DFT results

wurtzite gallium(III) nitride (space group #186), gallium-site osmium (Os_{Ga}), charge +2, spin 1/2, about Cs symmetry, nucleus: Ga with 4 N at 1.91 to 2.06 Å, 3.17 Å from the atom with the most spin, mean of 2 alike by DD-PBE0 on HSE06 geometries (remark: the isotropic part lacks core polarization) -> isotropic hyperfine parameter a(⁶⁹Ga) 50.7 MHz, dipolar hyperfine coupling T(⁶⁹Ga) (A∥ = A_iso + 2T) 6.73 MHz